First-principles data

Crystal  Symmetry  Theory  Lowest q = 0 optical phonon frequency ν_opt (minus sign if imaginary) [cm^-1]
tetragonal As1 Ca1 Ge1 Ru2  I4mm  PET-OMat-S (machine-learned potential)  133.5